First-principles data

Crystal & Space group & Case & Method & Energy of formation [eV/atom] & experimental value \\
\hline
YHfN2 & R-3m & - & r2SCAN & -1.9 & - \\
AlLi$_{2}$F$_{5}$ & Cmcm, No. 63 & - & r2SCAN & -3.5 & - \\
Hf$_{3}$Sc$_{6}$Y$_{2}$S$_{9}$ & Cm, No. 8 & - & r2SCAN & -1.8 & - \\
CdSiAs2 & Pna21 & - & r2SCAN & -0.2 & CdSiAs2 (I-42d): formation enthalpy -74.5 kJ/mol, or -0.193 eV/atom \\
Cd$_{3}$GeAs$_{2}$S$_{2}$ & I$\bar{4}$m2, No. 119 & - & r2SCAN & -0.5 & - \\
W4PoO15 & P-1 & - & r²SCAN+U & -1.9 & - \\
Bi$_{5}$Cu$_{6}$AuP$_{12}$Se$_{36}$ & C2, No. 5 & - & r²SCAN+D4 & -0.2 & - \\
Ni5Cu12O & P-4m2 & - & r2SCAN & 0.0 & - \\
Nb$_{3}$Sc$_{2}$Sr$_{5}$Te$_{5}$ & I4/mmm, No. 139 & - & PBEsol & -1.1 & - \\
half-Heusler ZnLiAs & - & - & r2SCAN & -0.6 & - \\
Ta$_{2}$ZrBeN$_{4}$ & P2/m, No. 10 & - & r2SCAN & -1.4 & - \\
Ba2AlTaO6 & P63/mmc & - & r2SCAN & -3.3 & - \\
Al$_{2}$BaSi$_{2}$O$_{8}$ & P2$_{1}$/c, No. 14 & - & r2SCAN & -3.3 & Al2BaSi2O8 (phase not stated): formation enthalpy -3.3661 eV/atom (298 K) \\
CuTi$_{3}$C$_{2}$ MAX phase & - & non-spin-polarized & r2SCAN & -0.7 & - \\
Al$_{4}$CdAs$_{4}$S & R3m, No. 160 & - & r2SCAN & -0.7 & - \\
Hf$_{2}$N$_{2}$Po & C2/c, No. 15 & - & HSE06 & -1.5 & - \\